First-principles data

crystal & symmetry & case & method & result \\
\hline
MgScPd4Ga2 & R-3m & (10-10) surface, 3.8 Å film & r2SCAN & near-Fermi-level density of states (DOS, window half-width ≈ 0.2 eV) 0.429 states/eV per atom \\
Au13Cu2 & P-1, no. 2 & substitutional In on the Au site (In_Au) (site 6 of 7), 1/26 substitution & HSE06 & energy of substitution -0.62 eV \\